| crystal | case | functional | average QTAIM atomic charge of Ba [e] | average QTAIM atomic charge of Hf [e] | average QTAIM atomic charge of Zr [e] | average QTAIM atomic charge of O [e] |
|---|---|---|---|---|---|---|
| antipolar Pbca phase of Hf₀.₅Zr₀.₅O₂ with Ba substituted on 3.12% of the cation sites and 1.56% of the O sites vacant for charge compensation | coherent with the (001) plane of the polar phase at +3% biaxial strain, in its own most stable orientation, one SQS supercell (Zr₁₆Hf₁₅BaO₆₃) | r2SCAN+rVV10 | 1.55 | 2.73 | 2.68 | -1.35 |